{"formula": "trigonal Sn₂TiS₂Se₄", "sg": "P3m1, no. 156", "xc": "HSE06+D3", "calculated bandgap energy [eV]": 0.6}
{"formula": "InAl3N3Sb", "sg": "Cm", "xc": "HSE06", "mean density of states in a window of roughly ±0.2 eV centred on EF [states/eV per atom]": 0.114}
{"formula": "rhombohedral Lu₆MoO₁₂", "sg": "R3̄, no. 148", "case": "fixed Sc₆MoO₁₂ cell", "xc": "r2SCAN", "compression modulus [GPa]": 266}
{"formula": "tetragonal Y₄Ir₃Au", "sg": "P4/mmm, no. 123", "case": "uniaxial strain ∥ [100]: +2%", "xc": "r2SCAN", "remark": "doubtful", "mean density of states in a window of roughly ±0.2 eV centred on EF [states/eV per atom]": 0.439}